DFT results

Li₂MgZn (Fm3̄m, No. 225) was studied in PBEsol, where its bulk modulus equals 32 GPa. Ti2V3Ni (R-3m) was studied in PET-OMat-S (machine-learned potential), where its bulk modulus equals 149 GPa. Within WC, Li₃NaSe₄Zr (P4̄3m, No. 215) is found to have a bulk modulus of 19 GPa. Within HSE06, Cu₅Ti (Cmmm, No. 65) is found to have a bulk modulus of 130 GPa.